First-principles data

DFT (PBEsol) gives MgHg4STeSe3 (space group Pm, #6) an energy of mixing from MgHg4SSe4 and MgHg4STe4 in the R3m structure of 11.11 meV/atom.